| Crystal | Space group | System | Method | Result |
|---|---|---|---|---|
| Ag$_{4}$Au$_{5}$Zn | No. 10 | +0.5% uniaxial strain along [100] | r2SCAN+SOC | density of states within about 0.2 eV of the Fermi level 0.268 states/eV per atom |
| ordered In$_{0.5}$Al$_{0.5}$As$_{0.5}$Sb$_{0.5}$ | No. 123 | on the lattice of InGaAsSb | PBEsol+SOC | density of states within about 0.2 eV of the Fermi level 0.528 states/eV per atom; mean Fermi velocity 7.383 10⁵ m/s |